First-principles data

compound, symmetry, functional, result
RbIBr4, C2/c, r2SCAN+rVV10, mean Bader charge on rubidium atoms 0.87 e; mean Bader charge on iodine atoms 0.81 e; mean Bader charge on bromine atoms -0.42 e
CrPt2Sn4, R-3m, r2SCAN meta-GGA, unscreened Drude ħω_p 5.18 eV; minimum unscreened plasma energy over polarizations 3.77 eV; lowest plasmon frequency 14.53 eV; absorptance averaged over the solar spectrum in the opaque limit 39 %; visible transmittance T_vis at a film thickness of 10 nm 20 %; spectral extent of optical hyperbolicity 0.00 eV